Computed values

Within r2SCAN on HSE06 geometries, a substitutional titanium dopant in C (carbon) [Fd-3m] (charge +1, spin 1/2, about C1 symmetry, nucleus: C with 4 C at 1.52 to 1.55 Å, 3.91 Å from the atom with the most spin) (remark: in a test radical the isotropic part was over 25% off the all-electron value) is found to have an isotropic ¹³C hyperfine coupling constant of 3.52 MHz and an anisotropic ¹³C HFC A_aniso (A∥ = A_iso + 2A_aniso) of 2.47 MHz. Silicon on the carbon site next to vanadium incorporated on the silicon sublattice in 4H-silicon carbide [P6_3mc] (4H polytype, charge 0, spin 1/2, on the quasi-cubic site of C and the quasi-cubic site of Si, about C1 symmetry, nucleus: C with 3 Si at 1.85 to 1.86 Å and 1 V at 1.97 Å, 1.97 Å from the atom with the most spin) was studied in PBEsol on HSE06 geometries, where its isotropic ¹³C hyperfine coupling constant equals -10.2 MHz, its anisotropic ¹³C HFC A_aniso (A∥ = A_iso + 2A_aniso) equals 2.42 MHz and its spin density integrated over the atom's Voronoi cell equals 0.017 electrons.